DFT results

## C₈H₁₀Sb₂ (P2₁/c, monoclinic)
r2SCAN+D3(BJ) results
mean radius of the first coordination shell around the antimony site: 2.071 Å

## Hf1 Ni3 Pd1 Sb4 Zr2 (Pm, monoclinic)
r2SCAN results
mean radius of the first coordination shell around the antimony site: 2.811 Å

## Ba1 Ca1 Mn4 Sb4 (Pm, monoclinic)
PBEsol results
mean radius of the first coordination shell around the antimony site: 2.678 Å

## Al3 Ga1 In1 Sb7 Y2 (Cm, monoclinic)
r2SCAN results
mean radius of the first coordination shell around the antimony site: 2.749 Å

## Ba2 Bi1 O2 Sb1 Te3 (Cm, monoclinic)
r2SCAN results
mean radius of the first coordination shell around the antimony site: 1.972 Å